crystal & system & functional & remark & result \\
\hline
bilayer of CdI$_{2}$-prototype ZnBr$_{2}$ with antiparallel layers sliding from the AbC AcB to the AbC BaC stacking & sites lettered from the bottom, anions in capitals & r²SCAN+rVV10 & not checked against measurements; rough, as the fitted sliding curve is poor & E$_{barrier}$ for interlayer sliding 10.94 meV per unit cell; lateral sliding barrier divided by the in-plane cell area 0.911 meV/Å^2 \\
WSSe/WSSe bilayer whose lower layer has its Se side up and upper layer its Se side down (S-W-Se then Se-W-S from the bottom), sliding from AbA BcB to AbA CaC & under a vertical pressure of 2 GPa, sites lettered from the bottom, anions in capitals & rev-vdW-DF2 & not checked against measurements; sensitive to the choice of valence shells & E$_{barrier}$ for interlayer sliding 26.35 meV per unit cell; lateral sliding barrier divided by the in-plane cell area 2.910 meV/Å^2; maximum interlayer shear stress 784 MPa \\